Calculated properties

Crystal & Case & Functional & Remark & Initial-state O 1s core-level shift (CLS) from the mean O binding energy in the defect-free film [eV] & Change in the atom's initial-state O 1s binding energy on introducing the defect [eV] \\
\hline
amorphous InGaZnO$_{4}$ quenched at 3 K/ps & O atom (bonded to 2 In and 1 Zn; 3.14 Å from the defect) at an O vacancy holding one H (charge +1; as H on metal; the missing O was bonded to 3 Ga; nearest metals Ga at 1.6 Å, Ga at 2.1 Å, Ga at 2.7 Å, Ga at 2.8 Å and In at 3.3 Å) & DFT (r2SCAN) & not checked against measurements; a learned potential made the glass; includes a lasting rearrangement of the glass; without the cell's charged background, about 0.2 eV higher per unit of positive charge; with the core hole its sign may differ & -0.23 & -0.36 \\